{"formula": "H/Si(100)-(2×1) at one H per dimer atom", "case": "reaction Si-H* + HfCl4 → Si-Cl* + HfHCl3 at a full inhibitor layer of butylphosphonic acid (bound by BuPO3H2 + H* → PC4H10O3* + H2; 5.1 per nm²), 1.18 nm² supercell", "xc": "rev-vdW-DF2//r²SCAN+rVV10", "remark": "not checked against measurements", "reaction energy (from the separated reactants to the separated products) [eV]": 2.46}